Formula, Symmetry, Case, Theory, Result
In₂Ga₃AlAs₆, "Cm, no. 8", -, PBE+D3(BJ), computed band gap 0.32 eV
FePtPdNi, "R3m, no. 160", +2% (10-10) biaxial strain, PET-OMat-S (machine-learned potential), "energy relative to the unstrained cell 9.553 meV/atom; mean in-plane stress, positive in tension 5.447 GPa"